First-principles data

When Si3N4 (amorphous) is measured, the transverse speed of sound is 6200 m/s (298 K) and the Debye temperature is 985 K. When Si3N4 (phase not stated) is measured, the longitudinal speed of sound is 10.9 km/s (ceramic, average over several tests, plate impact tests). When alpha-trisilicon tetranitride is calculated with r2SCAN meta-GGA, the Pugh ratio (K/G) is 1.65, the longitudinal wave velocity is 11.7 km/s, the transverse sound velocity is 6.75 km/s, the average sound speed v_avg is 7.49 km/s, the T_Debye is 1020 K and the theoretical minimum κL is 2.9 W/m-K.
When Zr₄Ru₃Rh [#47] is calculated with r2SCAN meta-GGA (remark: metallic, and in good metals electrons carry most of the heat), the Pugh ratio (K/G) is 2.73, the longitudinal wave velocity is 5.51 km/s, the transverse sound velocity is 2.73 km/s, the average sound speed v_avg is 3.06 km/s, the T_Debye is 352 K and the theoretical minimum κL is 0.91 W/m-K.
We ran r2SCAN meta-GGA on Ni₆Ge₂Sb [#189] (remark: metallic, and in good metals electrons carry most of the heat) and found that its Pugh ratio (K/G) is 3.00, its longitudinal wave velocity is 5.17 km/s, its transverse sound velocity is 2.49 km/s, its average sound speed v_avg is 2.79 km/s, its T_Debye is 358 K and its theoretical minimum κL is 1.0 W/m-K.
When Ag₂AuSbS₄ [#31] is calculated with r2SCAN meta-GGA, the Pugh ratio (K/G) is 3.75, the longitudinal wave velocity is 3.00 km/s, the transverse sound velocity is 1.33 km/s, the average sound speed v_avg is 1.50 km/s, the T_Debye is 155 K and the theoretical minimum κL is 0.38 W/m-K.